Relaxed structures from a DFT study of a Si vacancy near the interface of Al2O3 on Si(001)

They can include metastable forms and reference structures, such as a clean host or a free molecule. Learned potentials proposed many of the starting structures, and made any amorphous part.

A periodic cell (Al54H4O93Si103, charge +2), relaxed in r2SCAN:
254
Lattice="10.8885 0 0 0 10.8885 0 0.0498 0.3116 31.9149" pbc="T T T"
O 9.706 1.695 0.001
O 1.424 4.245 0.079
O 3.929 7.091 0.167
Si 8.332 2.568 0.534
Si 0.211 5.296 0.517
Si 5.019 5.917 0.53
Si 5.988 10.424 0.483
Si 7.727 8.758 0.61
Si 10.681 0.468 0.664
Si 2.539 3.179 0.691
Si 2.994 8.295 0.768
Si 6.839 1.338 1.85
Si 6.761 7.001 1.824
Si 9.57 4.155 1.893
Si 1.318 6.936 1.87
Si 9.464 9.708 1.866
Si 1.413 1.556 1.968
Si 4.066 4.333 1.996
Si 4.311 9.695 2.031
Si 8.045 5.459 3.018
Si 5.504 2.851 3.143
Si 0.048 8.397 3.139
Si 2.823 0.163 3.238
Si 8.198 0.147 3.343
Si 10.885 2.854 3.347
Si 2.694 5.664 3.337
Si 5.535 8.272 3.395
Si 4.153 1.54 4.612
Si 6.841 4.217 4.593
Si 1.404 9.68 4.59
Si 9.556 1.496 4.692
Si 1.326 4.293 4.659
Si 4.098 6.962 4.688
Si 6.945 9.594 4.703
Si 0.069 0.144 5.984
Si 5.515 0.142 5.998
Si 2.759 2.897 5.99
Si 8.197 2.883 5.994
Si 5.484 5.575 5.969
Si 8.34 8.246 6.017
Si 2.75 8.342 5.997
Si 10.897 5.627 6.065
Si 1.419 1.51 7.343
Si 4.132 4.233 7.34
Si 6.893 6.91 7.319
Si 4.124 9.688 7.348
Si 6.851 1.516 7.362
Si 9.537 4.252 7.363
Si 1.394 6.994 7.364
Si 9.638 9.659 7.351
Si 2.766 0.147 8.722
Si 8.233 0.14 8.696
Si 0.051 2.866 8.704
Si 5.48 2.882 8.712
Si 2.781 5.588 8.698
Si 8.206 5.588 8.749
Si 5.513 8.314 8.676
Si 0.067 8.337 8.753
Si 4.125 1.514 10.049
Si 1.405 4.239 10.046
Si 6.876 9.666 10.048
Si 9.577 1.503 10.088
Si 6.845 4.223 10.088
Si 4.154 6.945 10.063
Si 9.571 6.984 10.07
Si 1.413 9.688 10.116
Si 5.528 0.178 11.377
Si 2.75 2.851 11.402
Si 0.047 5.616 11.388
Si 2.783 8.297 11.429
Si 0.039 0.145 11.49
Si 8.181 2.852 11.451
Si 5.536 5.61 11.456
Si 8.217 8.323 11.456
Si 4.164 4.179 12.708
Si 9.545 4.288 12.719
Si 4.194 9.687 12.687
Si 1.407 1.523 12.822
Si 6.835 1.481 12.848
Si 1.392 6.934 12.789
Si 6.908 6.967 12.865
Si 9.524 9.687 12.864
Si 2.823 5.519 14.027
Si 10.846 2.941 14.075
Si 5.537 8.423 14.12
Si 2.86 10.991 14.072
Si 5.451 2.861 14.181
Si 8.274 5.569 14.24
Si 10.887 8.277 14.176
Si 8.153 0.146 14.293
Si 4.155 6.972 15.268
Si 1.447 4.185 15.379
Si 1.438 9.678 15.377
Si 9.499 1.657 15.532
Si 6.831 4.194 15.545
Si 4.103 1.47 15.569
Si 9.604 6.94 15.69
Si 6.77 9.684 15.732
Si 0.452 0.598 16.435
Si 2.159 2.275 16.59
Si 2.678 8.142 16.629
Si 5.688 5.902 16.659
Si 0.524 5.803 16.776
Si 7.98 8.098 17.042
Si 5.593 0.432 17.116
Si 7.956 2.728 17.058
O 1.577 7.02 17.154
O 6.859 6.901 17.282
O 6.967 1.385 17.512
H 4.894 5.356 17.775
O 3.615 8.724 17.791
H 0.123 0.294 17.853
O 2.215 2.349 18.244
O 0.438 5.033 18.211
O 8.534 8.756 18.397
O 8.296 3.36 18.475
O 5.192 0.375 18.74
Al 1.631 0.85 19.307
Al 1.077 3.628 19.264
O 1.521 10.028 19.261
Al 7.036 0.889 19.427
Al 3.762 8.268 19.455
O 8.796 0.618 19.6
O 2.522 4.673 19.584
O 5.466 7.628 19.576
O 0.357 2.05 19.683
O 5.441 4.706 19.818
Al 1.189 6.05 19.769
O 7.943 5.626 19.855
Al 8.665 9.643 19.939
Al 6.279 6.166 20.027
O 2.276 7.477 19.992
O 10.716 7.209 20.092
Al 7.642 3.79 20.156
O 6.595 2.303 20.318
Al 0.881 8.786 20.349
O 6.921 10.167 20.315
Al 4.451 11.087 20.437
O 2.908 1.044 20.523
Al 9.843 1.607 20.634
Al 3.927 4.431 20.57
O 0.307 4.679 20.586
Al 9.143 6.643 20.703
O 4.306 9.39 20.712
O 10.198 9.64 20.797
Al 6.052 8.703 20.98
O 8.105 8.121 21.085
O 9.086 3.142 21.162
O 4.155 3.04 21.623
O 6.123 6.644 21.773
O 5.247 0.735 21.934
O 10.628 0.938 22.049
O 3.427 5.502 21.999
Al 2.84 1.911 22.068
Al 5.868 2.507 22.068
O 6.946 4.069 22.051
O 1.405 9.213 22.103
Al 10.452 4.448 22.151
O 9.102 5.702 22.232
O 1.554 3.12 22.393
Al 10.672 10.039 22.515
Al 4.672 6.477 22.744
O 6.249 9.144 22.744
O 7.383 1.68 22.913
Al 8.229 8.458 22.889
Al 6.693 10.938 22.92
Al 8.345 3.127 22.975
Al 2.195 4.657 22.98
O 0.739 5.615 23.055
Al 7.245 5.586 23.095
O 10.019 8.314 23.173
O 2.194 0.89 23.329
O 4.007 7.973 23.261
O 8.379 10.229 23.264
O 10.089 3.182 23.447
Al 2.45 8.77 23.405
Al 0.45 1.822 23.505
Al 10.924 7.002 23.942
O 5.301 2.744 23.963
O 5.511 5.584 23.977
O 7.682 7.157 23.957
O 7.968 4.358 24.31
Al 5.004 9.183 24.277
O 10.792 10.811 24.251
O 3.005 4.168 24.453
O 5.756 10.832 24.507
O 1.487 7.843 24.574
Al 4.779 4.222 24.705
O 3.217 9.754 24.732
Al 9.174 10.481 24.843
Al 2.156 0.437 25.076
Al 5.091 1.429 25.079
O 1.051 2.06 25.295
O 10.279 6.17 25.359
Al 8.888 5.082 25.585
Al 7.425 7.691 25.639
O 5.738 8.302 25.65
O 3.461 1.572 25.677
O 8.593 9.045 25.715
Al 2.343 3.141 25.837
O 8.59 0.604 26.2
Al 2.031 8.454 26.188
O 7.745 6.117 26.45
O 1.464 10.231 26.444
O 4.537 4.362 26.486
O 5.891 2.018 26.559
O 1.865 4.888 26.633
O 3.497 7.448 26.748
O 9.884 4.249 26.815
Al 0.291 5.771 26.917
Al 3.434 5.719 27.047
Al 7.371 1.372 27.166
O 0.827 7.538 27.191
Al 5.212 8.128 27.415
Al 8.257 9.764 27.368
O 2.784 2.877 27.704
Al 4.757 2.878 27.671
O 7.263 8.313 27.696
Al 0.428 10.881 27.724
Al 9.678 2.994 27.975
O 9.966 9.744 27.983
O 7.973 2.656 28.166
Al 7.63 6.613 28.17
O 7.073 10.902 28.227
O 10.645 1.548 28.311
O 5.677 6.558 28.266
O 4.688 9.428 28.394
Al 10.67 8.148 28.493
O 9.445 6.918 28.55
Al 1.92 4.222 28.742
O 0.509 5.253 28.697
O 4.461 1.365 28.787
O 3.338 5.292 28.828
Al 2.732 1.557 28.935
O 1.806 10.963 28.948
O 5.619 3.786 28.965
Al 5.47 10.762 29.102
O 7.966 5.243 29.302
Al 5.013 5.409 29.398
Al 7.305 3.647 29.511
Al 9.814 5.427 29.607
O 9.895 3.516 29.684
O 1.672 2.739 29.852
O 0.579 8.58 29.92
Al 10.894 2.102 30.117
Al 1.393 9.964 30.375
O 5.688 10.91 30.843
O 0.381 0.472 31.023
O 5.475 5.593 31.041
H 8.194 8.687 31.146
O 7.508 3.19 31.16
O 10.256 6.019 31.186
H 3.409 2.865 31.538
O 2.546 9.665 31.592

A periodic cell (Al54H4O93Si103, charge +2), relaxed in r2SCAN:
254
Lattice="10.8885 0 0 0 10.8885 0 0.0498 0.3116 31.9149" pbc="T T T"
O 9.693 1.808 0.123
O 3.9 7.065 0.057
O 1.112 4.163 0.349
Si 5.002 5.918 0.475
Si 5.982 10.367 0.459
Si 8.268 2.608 0.624
Si 7.812 8.773 0.556
Si 10.645 0.538 0.706
Si 10.849 5.302 0.734
Si 2.939 8.23 0.707
Si 2.404 3.211 0.789
Si 6.703 7.106 1.703
Si 6.81 1.272 1.842
Si 1.313 6.941 1.849
Si 9.496 9.731 1.868
Si 1.383 1.543 2.042
Si 4.064 4.339 1.957
Si 4.289 9.613 1.972
Si 9.131 4.232 2.278
Si 5.516 2.832 3.096
Si 2.87 0.144 3.248
Si 0.036 8.357 3.171
Si 8.206 0.135 3.345
Si 2.698 5.654 3.314
Si 10.822 2.88 3.389
Si 5.569 8.258 3.4
Si 7.162 4.139 4.244
Si 4.19 1.547 4.586
Si 1.486 9.646 4.569
Si 9.603 1.43 4.719
Si 1.397 4.23 4.651
Si 4.161 6.899 4.655
Si 9.708 7.085 4.694
Si 6.896 9.654 4.71
Si 5.699 5.503 5.771
Si 8.243 2.855 5.946
Si 0.14 0.08 5.976
Si 5.508 0.166 5.985
Si 2.81 2.863 5.955
Si 0.057 5.584 6
Si 2.813 8.289 5.978
Si 8.231 8.28 6.031
Si 4.266 4.209 7.219
Si 1.461 1.486 7.326
Si 6.882 1.514 7.335
Si 9.578 4.215 7.333
Si 6.878 6.869 7.312
Si 1.459 6.954 7.349
Si 9.669 9.641 7.34
Si 4.152 9.669 7.331
Si 2.881 5.555 8.619
Si 2.791 0.117 8.705
Si 8.274 0.132 8.666
Si 0.075 2.84 8.674
Si 5.521 2.868 8.68
Si 8.242 5.561 8.712
Si 0.096 8.289 8.718
Si 5.52 8.273 8.661
Si 4.16 1.492 10.016
Si 1.475 4.209 9.982
Si 4.173 6.923 10.047
Si 9.602 6.95 10.047
Si 6.909 9.642 10.005
Si 9.612 1.486 10.07
Si 6.878 4.207 10.062
Si 1.43 9.658 10.088
Si 5.561 0.151 11.343
Si 0.105 5.582 11.341
Si 2.782 2.825 11.371
Si 8.212 2.832 11.43
Si 5.563 5.59 11.435
Si 2.797 8.267 11.412
Si 8.247 8.301 11.427
Si 0.059 0.119 11.469
Si 4.188 4.157 12.684
Si 9.588 4.267 12.682
Si 4.217 9.667 12.656
Si 1.435 1.502 12.791
Si 6.86 1.458 12.82
Si 1.413 6.91 12.769
Si 6.93 6.95 12.838
Si 9.546 9.666 12.842
Si 2.846 5.496 14.013
Si 2.885 10.975 14.049
Si 10.87 2.916 14.055
Si 5.555 8.403 14.103
Si 5.475 2.838 14.161
Si 8.31 5.55 14.207
Si 10.904 8.251 14.156
Si 8.171 11.014 14.276
Si 4.178 6.948 15.254
Si 1.459 9.658 15.346
Si 1.463 4.167 15.363
Si 9.517 1.637 15.514
Si 6.863 4.176 15.511
Si 4.116 1.457 15.552
Si 9.617 6.927 15.67
Si 6.782 9.672 15.716
Si 0.472 0.573 16.414
Si 2.169 2.26 16.58
Si 5.717 5.877 16.641
Si 2.692 8.124 16.613
Si 0.535 5.785 16.76
Si 7.969 2.713 17.05
Si 7.993 8.086 17.031
Si 5.601 0.422 17.106
O 1.59 7.001 17.128
O 6.877 6.886 17.266
O 6.973 1.377 17.502
H 0.143 0.269 17.833
H 4.938 5.307 17.756
O 3.612 8.713 17.783
O 2.206 2.337 18.235
O 0.435 5.025 18.2
O 8.537 8.745 18.389
O 8.298 3.352 18.467
O 5.191 0.372 18.73
Al 1.622 0.84 19.301
Al 1.063 3.62 19.259
O 1.512 10.017 19.265
Al 7.029 0.882 19.424
Al 3.753 8.258 19.449
O 8.789 0.61 19.596
O 2.504 4.663 19.589
O 5.458 7.618 19.571
O 0.348 2.04 19.678
O 5.414 4.703 19.819
Al 1.174 6.041 19.769
O 7.927 5.615 19.855
Al 8.657 9.633 19.934
Al 6.263 6.154 20.033
O 2.264 7.467 19.986
O 10.703 7.201 20.092
Al 7.643 3.78 20.152
O 6.589 2.3 20.312
O 6.914 10.157 20.303
Al 0.87 8.776 20.353
Al 4.441 11.083 20.429
O 2.897 1.039 20.518
Al 9.835 1.597 20.632
Al 3.906 4.425 20.578
O 0.282 4.671 20.578
Al 9.129 6.633 20.704
O 4.297 9.385 20.701
O 10.186 9.632 20.798
Al 6.042 8.697 20.973
O 8.091 8.112 21.083
O 9.076 3.131 21.162
O 4.14 3.03 21.624
O 6.106 6.636 21.776
O 5.241 0.728 21.923
O 10.614 0.929 22.05
O 3.409 5.493 22.009
Al 2.819 1.908 22.064
Al 5.855 2.503 22.065
O 6.935 4.063 22.052
Al 10.439 4.441 22.15
O 1.388 9.2 22.11
O 9.086 5.692 22.232
O 1.539 3.123 22.392
Al 10.655 10.03 22.517
Al 4.656 6.472 22.748
O 6.233 9.138 22.739
O 7.366 1.677 22.918
Al 8.21 8.451 22.89
Al 6.679 10.933 22.919
Al 8.33 3.122 22.979
Al 2.174 4.656 22.992
O 0.719 5.614 23.058
Al 7.229 5.58 23.1
O 10 8.306 23.176
O 2.17 0.891 23.326
O 3.985 7.966 23.263
O 8.364 10.224 23.26
O 10.075 3.175 23.448
Al 2.428 8.76 23.418
Al 0.432 1.814 23.507
O 5.276 2.743 23.963
O 5.493 5.576 23.981
Al 10.903 6.998 23.954
O 7.665 7.151 23.96
O 7.956 4.355 24.315
Al 4.981 9.181 24.273
O 10.774 10.804 24.253
O 2.973 4.179 24.477
O 5.739 10.828 24.502
O 1.46 7.843 24.593
Al 4.755 4.219 24.712
O 3.199 9.759 24.723
Al 9.152 10.483 24.844
Al 2.136 0.428 25.074
Al 5.072 1.424 25.076
O 1.028 2.052 25.297
O 10.266 6.169 25.376
Al 8.873 5.08 25.594
Al 7.403 7.689 25.643
O 5.713 8.292 25.641
O 3.44 1.565 25.668
O 8.567 9.048 25.713
Al 2.322 3.124 25.845
O 8.567 0.613 26.195
Al 1.989 8.45 26.214
O 4.516 4.36 26.491
O 7.736 6.12 26.456
O 1.444 10.233 26.458
O 5.866 2.013 26.559
O 1.825 4.879 26.691
O 3.46 7.443 26.744
O 9.859 4.257 26.839
Al 0.248 5.781 26.96
Al 3.418 5.717 27.054
Al 7.348 1.372 27.169
O 0.784 7.549 27.229
Al 5.183 8.12 27.403
Al 8.228 9.762 27.367
O 2.773 2.866 27.695
Al 4.734 2.867 27.676
O 7.235 8.308 27.689
Al 0.397 10.895 27.73
Al 9.634 3.001 27.995
O 9.935 9.754 27.985
O 7.935 2.644 28.193
O 5.645 6.549 28.246
Al 7.603 6.609 28.179
O 7.04 10.893 28.213
O 10.619 1.566 28.312
O 4.651 9.423 28.37
Al 10.626 8.165 28.534
O 9.402 6.936 28.621
Al 1.883 4.242 28.705
O 4.43 1.354 28.795
O 0.466 5.282 28.753
O 3.316 5.293 28.829
Al 2.701 1.567 28.942
O 5.593 3.768 28.971
O 1.758 10.98 28.973
Al 5.439 10.749 29.086
O 7.93 5.228 29.293
Al 4.993 5.396 29.384
Al 7.274 3.638 29.55
O 9.852 3.519 29.7
Al 9.763 5.426 29.675
O 1.644 2.777 29.829
O 0.497 8.619 29.976
Al 10.882 2.141 30.123
Al 1.324 10.006 30.413
O 5.69 10.87 30.823
O 0.324 0.544 31.049
O 5.497 5.571 31.01
H 8.28 8.698 31.095
O 7.492 3.227 31.211
O 10.057 5.917 31.332
H 3.175 2.979 31.53
O 2.505 9.681 31.595

A periodic cell (Al54H4O93Si103, charge +2), relaxed in r2SCAN:
254
Lattice="10.8885 0 0 0 10.8885 0 0.0498 0.3116 31.9149" pbc="T T T"
O 3.983 7.097 0.003
O 9.761 1.884 0.117
O 1.28 4.191 0.256
Si 8.24 2.657 0.418
Si 5.088 5.948 0.415
Si 6.044 10.475 0.449
Si 7.827 8.863 0.472
Si 10.662 0.556 0.722
Si 2.57 3.22 0.736
Si 3.062 8.279 0.682
Si 0.216 5.33 0.762
Si 8.814 4.997 1.058
Si 7.03 6.873 1.456
Si 6.883 1.411 1.848
Si 1.56 1.479 1.946
Si 1.419 7.026 1.868
Si 9.518 9.721 1.863
Si 4.166 4.395 1.96
Si 4.459 9.572 1.979
Si 2.987 0.069 3.243
Si 5.666 2.996 3.175
Si 10.828 8.244 3.211
Si 8.236 0.158 3.314
Si 2.788 5.69 3.311
Si 5.801 8.108 3.252
Si 0.312 2.698 3.488
Si 1.45 9.626 4.524
Si 4.273 1.577 4.559
Si 7.151 4.426 4.556
Si 9.428 6.754 4.598
Si 4.251 6.967 4.623
Si 9.595 1.525 4.654
Si 1.474 4.297 4.671
Si 6.953 9.609 4.656
Si 0.157 0.126 5.931
Si 5.561 0.143 5.945
Si 5.612 5.581 5.937
Si 2.844 8.329 5.935
Si 2.864 2.85 5.959
Si 8.275 2.931 5.985
Si 0.048 5.594 5.993
Si 8.283 8.249 6.007
Si 1.471 1.507 7.315
Si 6.916 1.514 7.315
Si 4.228 4.234 7.291
Si 1.474 6.97 7.302
Si 4.164 9.702 7.316
Si 9.667 9.661 7.299
Si 9.631 4.233 7.383
Si 6.882 6.952 7.37
Si 2.848 5.59 8.65
Si 2.81 0.144 8.698
Si 8.294 0.139 8.659
Si 0.102 2.852 8.703
Si 5.546 2.87 8.674
Si 8.258 5.599 8.718
Si 0.13 8.328 8.678
Si 5.517 8.331 8.695
Si 4.178 1.517 10.02
Si 1.478 4.233 10.013
Si 9.626 6.993 10.032
Si 6.918 9.681 10.027
Si 9.626 1.492 10.074
Si 6.898 4.228 10.056
Si 4.176 6.948 10.056
Si 1.447 9.679 10.079
Si 0.103 5.618 11.35
Si 5.573 0.184 11.359
Si 8.223 2.85 11.428
Si 2.804 2.853 11.381
Si 5.578 5.611 11.429
Si 2.804 8.292 11.419
Si 8.263 8.328 11.423
Si 0.076 0.133 11.469
Si 4.208 4.182 12.691
Si 9.592 4.29 12.683
Si 4.229 9.69 12.663
Si 1.452 1.519 12.793
Si 6.872 1.489 12.833
Si 1.422 6.933 12.777
Si 6.949 6.968 12.834
Si 9.562 9.685 12.846
Si 10.882 2.938 14.049
Si 2.859 5.52 14.012
Si 5.573 8.42 14.098
Si 2.896 10.993 14.057
Si 5.489 2.867 14.171
Si 8.315 5.573 14.212
Si 0.023 8.273 14.162
Si 8.187 0.148 14.274
Si 4.191 6.972 15.255
Si 1.475 4.186 15.358
Si 1.472 9.672 15.357
Si 9.531 1.66 15.515
Si 6.872 4.201 15.526
Si 4.128 1.48 15.558
Si 9.629 6.945 15.676
Si 6.799 9.688 15.713
Si 0.485 0.595 16.41
Si 2.176 2.28 16.576
Si 5.725 5.904 16.646
Si 2.702 8.136 16.616
Si 0.542 5.8 16.756
Si 7.981 2.73 17.048
Si 8.003 8.106 17.036
Si 5.614 0.436 17.096
O 1.604 7.008 17.138
O 6.88 6.914 17.281
O 6.987 1.388 17.502
H 0.161 0.308 17.837
H 4.939 5.34 17.759
O 3.616 8.721 17.795
O 2.179 2.354 18.235
O 0.435 5.036 18.196
O 8.545 8.759 18.4
O 8.305 3.356 18.475
O 5.203 0.382 18.723
Al 1.619 0.844 19.294
Al 1.054 3.622 19.26
O 1.502 10.021 19.276
Al 7.034 0.894 19.413
Al 3.744 8.264 19.458
O 8.794 0.62 19.606
O 2.492 4.668 19.597
O 5.449 7.619 19.594
O 0.358 2.039 19.727
O 5.415 4.704 19.82
Al 1.161 6.05 19.754
O 7.921 5.621 19.857
Al 8.658 9.649 19.941
Al 6.258 6.157 20.044
O 2.255 7.471 19.992
Al 7.637 3.784 20.146
O 10.69 7.213 20.091
O 6.588 2.302 20.315
O 6.912 10.174 20.306
Al 4.454 0.202 20.418
Al 0.863 8.779 20.358
O 2.908 1.042 20.501
Al 3.903 4.431 20.569
O 0.264 4.684 20.569
Al 9.829 1.597 20.657
Al 9.111 6.655 20.698
O 4.295 9.396 20.703
O 10.183 9.647 20.818
Al 6.04 8.718 20.968
O 8.074 8.126 21.087
O 9.066 3.14 21.167
O 4.142 3.036 21.61
O 6.108 6.618 21.794
O 5.234 0.73 21.929
Al 2.837 1.904 22.047
O 3.403 5.495 22.007
O 10.558 0.935 22.116
Al 5.85 2.5 22.062
O 6.925 4.059 22.066
Al 10.397 4.478 22.127
O 1.381 9.18 22.118
O 9.056 5.716 22.232
O 1.544 3.124 22.367
Al 10.66 10.017 22.539
O 6.232 9.135 22.743
Al 4.65 6.466 22.753
O 7.355 1.678 22.935
Al 8.184 8.448 22.901
Al 6.673 10.933 22.943
Al 8.32 3.125 22.984
Al 2.151 4.667 22.97
O 0.698 5.625 23.039
Al 7.21 5.578 23.107
O 9.975 8.291 23.177
O 2.149 0.91 23.307
O 3.976 7.957 23.277
O 8.357 10.216 23.309
O 10.071 3.228 23.434
Al 2.406 8.731 23.432
Al 0.458 1.907 23.452
O 5.219 2.722 23.952
O 5.468 5.562 23.995
Al 10.879 6.989 23.954
O 7.643 7.147 23.983
O 7.94 4.351 24.329
Al 4.955 9.171 24.286
O 10.844 10.68 24.297
O 2.921 4.178 24.468
O 5.699 10.815 24.504
O 1.441 7.812 24.611
Al 4.706 4.202 24.696
O 3.151 9.75 24.726
Al 9.197 10.423 24.871
Al 2.015 0.394 25.043
Al 4.982 1.397 25.052
O 0.958 2.063 25.262
O 10.247 6.161 25.379
Al 8.856 5.076 25.605
O 3.355 1.544 25.659
Al 7.386 7.678 25.666
O 5.693 8.289 25.664
Al 2.27 3.105 25.831
O 8.574 9.011 25.759
O 8.587 0.58 26.191
Al 1.951 8.438 26.231
O 5.806 1.968 26.525
O 4.453 4.33 26.473
O 7.732 6.113 26.492
O 1.41 10.21 26.492
O 1.782 4.867 26.698
O 3.426 7.431 26.76
O 9.863 4.271 26.86
Al 3.376 5.698 27.043
Al 0.229 5.773 26.961
Al 7.314 1.342 27.093
O 0.738 7.535 27.257
Al 5.154 8.112 27.424
Al 8.213 9.743 27.4
Al 4.664 2.817 27.63
O 2.699 2.84 27.694
O 7.212 8.296 27.725
Al 0.372 10.855 27.769
Al 9.629 2.957 27.953
O 7.919 2.658 28.05
O 9.91 9.723 28.052
Al 7.561 6.598 28.214
O 7.016 10.899 28.192
O 10.605 1.537 28.321
O 5.62 6.53 28.253
O 4.641 9.41 28.404
Al 10.602 8.134 28.592
Al 1.849 4.22 28.718
O 9.353 6.925 28.723
O 4.379 1.334 28.767
O 0.447 5.295 28.799
O 3.277 5.273 28.819
Al 2.656 1.54 28.949
O 5.543 3.738 28.889
O 1.728 10.944 29.001
Al 5.421 10.756 29.095
O 7.883 5.183 29.321
Al 7.214 3.569 29.422
Al 4.954 5.351 29.356
Al 9.714 5.365 29.644
O 9.826 3.496 29.664
O 1.612 2.756 29.853
O 0.496 8.562 30.035
Al 10.847 2.121 30.144
Al 1.308 9.976 30.447
O 5.671 10.938 30.822
O 7.446 2.888 30.977
O 5.461 5.471 30.978
H 8.369 8.979 30.989
O 0.288 0.515 31.056
H 3.338 3.03 31.457
O 9.931 5.756 31.461
O 2.54 9.705 31.59
